Relaxed structures from a DFT study of C on O's site next to Ca on Hf's site in HfO2 (P21/c); on the O site with 3 Hf at a mean 2.08 Å

They can include metastable forms, forms that only their symmetry keeps from distorting, and reference structures, such as a clean host or a free molecule. Many lattices were held, and may come from another functional. Learned potentials proposed many of the starting structures, and made any amorphous part.

A supercell with the defect (1 C, 1 Ca, 47 Hf and 95 O atoms, net moment 2 μB), relaxed in HSE06:
144
Lattice="-4.2489 10.3633 -5.2169 4.2489 10.3633 5.2169 11.0918 -5.1816 -5.2374" pbc="T T T"
Hf 7.657 5.327 -8.922
O 6.151 6.506 -7.906
O 6.639 3.857 -7.728
O 6.64 9.023 -7.714
O 8.576 6.221 -7.259
O 8.462 0.925 -7.066
O 8.503 11.249 -7.073
O 3.361 6.03 -7.027
Hf 5.089 10.142 -6.757
Hf 5.066 4.959 -6.737
Hf 7.294 2.395 -6.3
Hf 2.215 7.526 -6.294
Hf 7.305 7.556 -6.331
O 8.992 -1.711 -6.034
O 3.903 3.44 -6.001
O 8.959 3.57 -5.977
O -1.153 8.582 -6.026
O 3.915 8.642 -6.03
O 8.982 8.691 -5.988
O 10.835 1.326 -5.375
O 10.851 6.448 -5.369
O 5.757 11.623 -5.355
O 10.841 11.6 -5.362
O 5.738 1.269 -5.333
O 0.642 6.416 -5.329
O 5.747 6.435 -5.337
O 0.774 11.614 -5.345
O 10.793 -3.976 -5.228
O 11.195 -1.139 -5.079
O 6.199 3.926 -5.105
O 1.133 9.088 -5.093
O 6.22 9.101 -5.11
C -1.767 11.344 -5.097
O 8.091 6.827 -4.5
O 8.063 1.715 -4.449
O 2.956 6.897 -4.43
O 3 12.084 -4.42
O 8.056 12.059 -4.449
Hf 9.754 -2.382 -4.15
Hf 9.773 2.83 -4.157
Hf 9.759 7.984 -4.156
Hf -0.359 13.214 -4.179
Hf 9.743 13.158 -4.166
Hf 4.631 2.794 -4.115
Hf -0.485 7.979 -4.127
Hf 4.663 7.98 -4.147
Hf 4.687 13.175 -4.144
Hf 6.889 0.228 -3.71
Hf 11.967 0.218 -3.719
Hf 1.738 5.396 -3.702
Hf 6.878 5.389 -3.703
Hf 12.004 5.397 -3.715
Hf 1.796 10.596 -3.697
Hf 6.873 10.571 -3.701
Hf 11.95 10.579 -3.721
Hf 6.871 15.766 -3.71
O 8.574 -0.875 -3.41
O 3.46 4.303 -3.404
O 8.574 4.29 -3.382
O 8.558 9.449 -3.385
O 3.488 9.483 -3.419
O 3.51 14.685 -3.418
O 8.585 14.664 -3.413
O -1.721 9.356 -3.317
O 0.216 11.707 -2.754
O 5.304 1.317 -2.718
O 10.428 1.334 -2.749
O 5.335 6.524 -2.74
O 10.435 6.511 -2.745
O 0.183 6.57 -2.722
O 5.322 11.693 -2.741
O 10.391 11.707 -2.735
O 5.31 16.882 -2.726
O 0.535 4.007 -2.647
O 5.814 -1.353 -2.5
O 5.787 3.847 -2.5
O 10.906 3.848 -2.521
O 5.788 9.027 -2.496
O 10.871 9.032 -2.504
O 0.67 9.072 -2.5
O 0.677 14.225 -2.507
O 5.805 14.201 -2.509
O 7.636 0.885 -1.834
O 2.497 6.067 -1.831
O 7.644 6.088 -1.83
O 12.748 6.069 -1.831
O 7.616 11.241 -1.81
O 2.519 11.251 -1.825
O 2.513 16.404 -1.816
Hf 4.213 10.142 -1.55
Hf -0.897 10.161 -1.555
Hf 4.35 -0.281 -1.463
Hf -0.948 5.002 -1.536
Hf 4.218 4.977 -1.535
Hf 9.353 4.977 -1.539
Hf 9.327 10.154 -1.528
Hf -0.907 15.306 -1.535
Hf 4.235 15.323 -1.535
O 2.556 0.803 -1.191
Ca 1.208 2.598 -1.16
Hf 6.496 2.393 -1.099
Hf 11.568 2.375 -1.115
Hf 1.316 7.569 -1.104
Hf 6.451 7.552 -1.097
Hf 11.549 7.561 -1.1
Hf 1.325 12.736 -1.09
Hf 6.435 12.739 -1.086
Hf 1.338 17.902 -1.086
O 8.194 3.481 -0.801
O 13.271 3.479 -0.819
O 3.04 8.651 -0.798
O 8.123 8.695 -0.751
O 3.036 13.837 -0.8
O 3.167 3.519 -0.725
O 4.88 11.603 -0.157
O 4.893 6.44 -0.123
O 9.964 6.46 -0.121
O 5.454 3.923 0.144
O 10.5 3.94 0.091
O 0.241 9.123 0.104
O 5.337 9.103 0.101
O 10.45 9.12 0.11
O 0.22 14.274 0.103
O 5.362 14.268 0.073
O 0.245 19.417 0.103
O 2.083 6.861 0.772
O 7.184 6.933 0.808
O 12.269 6.91 0.792
O 2.078 12.061 0.775
O 2.074 17.22 0.774
O 7.144 12.071 0.885
Hf 3.762 7.968 1.083
Hf 8.887 8.021 1.098
Hf 3.771 13.191 1.074
Hf 5.93 10.523 1.444
Hf 6.042 5.412 1.529
O 2.543 4.168 1.83
O 2.611 9.467 1.823
O 2.495 14.623 1.819
O 7.696 9.556 1.908
O 4.467 11.631 2.415
O 4.442 6.509 2.485
O 4.95 9.034 2.722
Hf 3.384 10.179 3.71

A supercell with the defect (1 C, 1 Ca, 47 Hf and 95 O atoms), relaxed in HSE06:
144
Lattice="-4.2489 10.3633 -5.2169 4.2489 10.3633 5.2169 11.0918 -5.1816 -5.2374" pbc="T T T"
Hf 7.583 5.357 -8.937
O 6.118 6.525 -7.904
O 6.625 3.821 -7.711
O 6.642 9.028 -7.716
O 8.508 6.156 -7.174
O 8.449 0.892 -7.05
O 8.5 11.241 -7.065
O 3.352 6.018 -7.018
Hf 5.089 10.146 -6.758
Hf 5.065 4.951 -6.732
Hf 7.291 2.383 -6.305
Hf 2.216 7.529 -6.296
Hf 7.297 7.559 -6.318
O 8.998 3.519 -6.059
O -1.114 8.534 -6.062
O 8.996 -1.716 -6.045
O 3.904 3.433 -6.002
O 3.922 8.632 -6.04
O 8.992 8.676 -5.995
O 10.835 1.314 -5.376
O 10.849 6.445 -5.36
O 5.759 11.623 -5.357
O 10.849 11.598 -5.357
O 5.731 1.264 -5.326
O 0.64 6.42 -5.321
O 5.741 6.429 -5.331
O 0.794 11.603 -5.334
O 10.77 -3.966 -5.243
O 11.213 -1.155 -5.086
O 6.204 3.923 -5.103
O 1.142 9.094 -5.1
O 6.216 9.106 -5.109
C -1.774 11.499 -4.773
O 8.067 6.859 -4.464
O 8.055 1.733 -4.438
O 2.951 6.903 -4.424
O 3.003 12.096 -4.406
O 8.051 12.063 -4.443
Hf 9.747 -2.369 -4.155
Hf 9.778 2.825 -4.171
Hf 9.743 13.149 -4.163
Hf -0.332 13.216 -4.162
Hf 4.631 2.793 -4.115
Hf -0.476 7.991 -4.14
Hf 4.666 7.974 -4.147
Hf 9.758 7.984 -4.15
Hf 4.693 13.177 -4.147
Hf 6.885 0.231 -3.707
Hf 11.973 0.209 -3.717
Hf 1.74 5.397 -3.697
Hf 6.875 5.386 -3.702
Hf 12.004 5.393 -3.715
Hf 1.8 10.6 -3.69
Hf 6.873 10.57 -3.7
Hf 11.954 10.579 -3.717
Hf 6.873 15.767 -3.709
O -1.629 9.562 -3.482
O 8.578 -0.859 -3.421
O 3.464 4.307 -3.406
O 8.592 4.308 -3.416
O 3.492 9.487 -3.429
O 8.563 9.457 -3.385
O 3.524 14.7 -3.424
O 8.595 14.673 -3.421
O 10.428 1.338 -2.755
O 5.291 1.318 -2.708
O 5.331 6.518 -2.734
O 10.436 6.509 -2.74
O 0.178 6.568 -2.726
O 0.245 11.725 -2.713
O 5.325 11.693 -2.745
O 10.387 11.69 -2.733
O 5.309 16.887 -2.723
O 0.547 3.988 -2.641
O 5.816 -1.349 -2.504
O 5.79 3.841 -2.507
O 10.912 3.846 -2.527
O 5.792 9.018 -2.503
O 10.874 9.027 -2.503
O 0.66 9.064 -2.508
O 0.705 14.242 -2.48
O 5.811 14.2 -2.51
O 7.63 0.877 -1.829
O 2.489 6.053 -1.82
O 7.637 6.068 -1.814
O 12.749 6.062 -1.829
O 2.526 11.243 -1.815
O 7.611 11.234 -1.802
O 2.503 16.386 -1.789
Hf 4.211 10.134 -1.56
Hf -0.904 10.191 -1.565
Hf 4.353 -0.265 -1.452
Hf -0.939 4.996 -1.538
Hf 4.218 4.966 -1.53
Hf 9.358 4.976 -1.543
Hf 9.327 10.152 -1.526
Hf -0.9 15.306 -1.531
Hf 4.239 15.326 -1.533
Ca 1.226 2.571 -1.166
Hf 6.498 2.397 -1.093
Hf 11.569 2.374 -1.119
Hf 6.449 7.543 -1.097
Hf 1.308 7.57 -1.107
Hf 11.548 7.558 -1.099
Hf 1.334 12.741 -1.078
Hf 6.435 12.74 -1.089
Hf 1.346 17.91 -1.086
O 2.564 0.692 -0.792
O 8.213 3.465 -0.817
O 13.277 3.468 -0.826
O 3.038 8.64 -0.809
O 3.058 13.823 -0.804
O 3.178 3.485 -0.734
O 8.116 8.695 -0.743
O 4.878 11.598 -0.167
O 4.888 6.436 -0.119
O 9.956 6.462 -0.118
O 5.484 3.937 0.126
O 10.507 3.945 0.088
O 0.243 9.125 0.099
O 5.328 9.088 0.079
O 10.447 9.12 0.111
O 0.223 14.273 0.112
O 5.37 14.271 0.074
O 0.235 19.424 0.1
O 2.073 6.868 0.779
O 12.261 6.921 0.797
O 7.172 6.952 0.829
O 2.084 12.066 0.79
O 2.049 17.284 0.82
O 7.134 12.077 0.894
Hf 3.758 7.955 1.078
Hf 8.885 8.026 1.106
Hf 3.783 13.189 1.073
Hf 5.922 10.504 1.401
Hf 6.044 5.409 1.536
O 2.562 4.186 1.828
O 2.623 9.474 1.814
O 2.518 14.642 1.798
O 7.686 9.593 1.928
O 4.514 11.618 2.421
O 4.442 6.512 2.489
O 4.961 9.029 2.713
Hf 3.385 10.169 3.703
